formula & space group & case & functional & remark & result & measured \\
\hline
CoPt₃ & No. 139 & - & GGA-PBEsol & without LO-TO splitting & top zone-centre optical mode 204 cm-1 & - \\
BaMg₂PtAu(100) surface & No. 107 & t_film = 4.4 Å & r2SCAN+D3(BJ) & - & calculated E_gap 0.0 eV & - \\
TaNbMoP₃ & No. 8 & - & r²SCAN & - & unit cell dimension a 8.685 Å; unit cell dimension b 3.296 Å; lattice constant c 6.588 Å & - \\
rock-salt SnTe & No. 225 & phosphorus atom occupying a tin lattice site, substituted fraction x = 1/16 & optPBE-vdW & - & calculated largest energy gap near the Fermi level 0.207 eV; calculated HOMO-LUMO gap 0.000 eV & undoped SnTe (rock-salt, Fm-3m): band gap 0.3 eV (0 K, direct) \\
delta′-NbN & P63/mmc & - & r2SCAN+SOC & - & electronic density of states near the Fermi level (within about 0.4 eV) 0.192 states/eV per atom & - \\
TiPdSi₂ & No. 123 & gallium atom occupying a palladium lattice site, dopant: Ga, 25% & GGA-PBEsol & - & unit cell dimension a 3.961 Å; lattice constant c 3.550 Å; mean dopant-site bond length (CN = 12) 2.718 Å; volumetric strain based on volume per atom 0.758 % & - \\
Na6CdGe2 & C2/m & (010) surface, 5.2 Å film & HSE & - & E_vac − E_F 2.4 eV & - \\
Fe₆Ga & No. 166 & - & MACE-MPA-0 (machine-learned potential) & - & min. optical phonon freq. at Γ (imag. as negative) 143.3 cm-1 & - \\
Sc₂Rh₃Ga(101̄0) surface & No. 164 & t_film = 3.8 Å & GGA-PBEsol & - & electronic density of states near the Fermi level (within about 0.2 eV) 0.440 states/eV per atom & - \\
ZrSe₂ & No. 29 & - & PET-OMAD-S (machine-learned potential) & - & mean atomic volume 22 A^3/atom & - \\
Hf3TiSe8 & P1 & - & SevenNet-l3i5+D3(BJ) (machine-learned potential) & - & E_form -1.1 eV atom⁻¹ & - \\
TaNb₄Ga₃(101) surface & No. 140 & t_film = 4.5 Å & r²SCAN & - & surface energy per unit area 2.1 J m⁻² & - \\
Au₄Ag₃Sn₂(100) surface & No. 12 & t_film = 8.7 Å & MS1 & doubtful: it includes the strain energy of another functional's geometry & surface energy per unit area 0.6 J m⁻² & - \\
La₂Pd₃IrSn₄ & No. 21 & nickel atom occupying a palladium lattice site (4-fold site), substituted fraction x = 1/9 & r2SCAN+rVV10 & doubtful: it includes the strain energy of another functional's geometry & ΔE_sub 0.8 eV & - \\
Hg₂SnSiAs₄(100) surface & No. 82 & t_film = 12.0 Å & HSE & - & calculated smallest direct gap 1.139 eV & - \\
CaPt₆B₂ & No. 162 & neutral carbon interstitial, supercell of 27 atoms & r²SCAN & - & electronic density of states near the Fermi level (within about 0.4 eV) 0.250 states/eV per atom & - \\
SrNi₂F₆ & No. 162 & - & optPBE-vdW & doubtful: it includes the strain energy of another functional's geometry & E_form -2.6 eV atom⁻¹ & - \\
In₄N₃P & No. 6 & neutral phosphorus interstitial, supercell of 32 atoms & HSE12s & - & calculated HOMO-LUMO gap 0.557 eV; total spin moment per cell 1 μB; maximum site-projected spin moment 0.246 μB & - \\
Rh4Co & I4/m & - & HISS & - & calculated E_gap 0.0 eV & - \\
CaCoNi2Ga4 & R-3m & - & r2SCAN+rVV10 & - & mean atomic volume 15 A^3/atom & - \\
Mo3ReS4Se4 & Pmm2 & neutral Se vacancy (next to 3 Mo), 24-atom cell & r2SCAN+rVV10 & - & electronic density of states near the Fermi level (within about 0.4 eV) 0.322 states/eV per atom & - \\
HfZrTi₂Si₈ & No. 6 & tungsten atom occupying a titanium lattice site (site 1 of 2), substituted fraction x = 1/4 & GGA-PBEsol & - & electronic density of states near the Fermi level (within about 0.4 eV) 0.367 states/eV per atom & - \\
Ru₄Ir & No. 166 & - & r²SCAN & - & unit cell dimension a 2.683 Å; lattice constant c 32.92 Å; density ρ 14.48 g/cm^3; ⟨d_NN⟩ 2.661 Å; minimum distance between any two atoms 2.656 Å & - \\
Sc₆FeZn₅(001) surface & No. 71 & t_film = 6.9 Å & HSE & doubtful: it includes the strain energy of another functional's geometry & surface energy per unit area 1.4 J m⁻² & - \\